Computed values

In2Te2S in Imm2, (110) surface by r2SCAN+rVV10 => surface energy 0.45 J/m2
ScAl3N4 in Pmn21, #31 by r2SCAN with independent particles and HSE06's gap, at long wavelengths => long-wave birefringence by independent particles 0.014, long-wave refractive index by independent particles 2.12
Sr8P5I in I-4, #82 by r2SCAN's bands fitted to HSE06's (with spin-orbit coupling) => band gap of the bands used, in HSE06 with spin-orbit coupling 2.36 eV
AlSe in R3m, #160 by self-consistent phonons (a learned potential corrected by r2SCAN+rVV10, on DFT's structure as the potential relaxed it when warm) => temperature from which it is stable by SCPH in a potential corrected to r2SCAN 0.0 K, anharmonicity σ, without zero-point motion, at 600 K by SCPH in a potential corrected to r2SCAN 0.26, static frequency of the softest mode that doubles the cell at 600 K by SCPH in a potential corrected to r2SCAN 16 cm⁻¹, static frequency of the lowest optical mode at Γ at 600 K by SCPH in a potential corrected to r2SCAN 62 cm⁻¹, static frequency of the lowest optical mode at Γ, if it's polar, at 600 K by SCPH in a potential corrected to r2SCAN 62 cm⁻¹, lowest static frequency in the superlattice at 600 K by SCPH in a potential corrected to r2SCAN 16 cm⁻¹
CdAl4Sb4S in I-4 by r2SCAN+rVV10 => shear modulus 28 GPa, Young's modulus 72 GPa
Zr3SnO8 in P-43m, #215 by r2SCAN with the gap of HSE06, with independent particles => film's extinction coefficient k at 193 nm 0.47, film's refractive index n at 193 nm 3.02
Sc2CoAl8 in P4/mmm, (112) surface, no spin by r²SCAN => surface energy 1.65 J/m2
Hg2BeTe3 in Cc, #9 by HSE06 => theoretical band gap 1.16 eV
GdHIF in R-3m, #166 by r²SCAN => bulk modulus 25 GPa
gamma-Ba4Ta2O9 in P63/m, #176 by HSE06 => theoretical least direct gap 5.67 eV, density 6.60 g/cm³, energy above competing phases -32 meV/atom
SmAg3Se3 in R-3, #148, (0001) face by r²SCAN (remark: 4f levels left out) => ionization energy 5.68 eV
Zn2SeS in I-42d by HSE06 => formation energy -0.92 eV/atom